When ordered InAl0.5Ga0.5O3 (R3, No. 146) (+2.4% biaxial (0001) strain at constant perpendicular cell length) is calculated with DFT (PBEsol), the average nearest-neighbor distance is 2.011 Å, the shortest Ga–X distance (X in the first shell) is 2.009 Å and the longest Ga–neighbour distance in the first coordination sphere is 2.119 Å.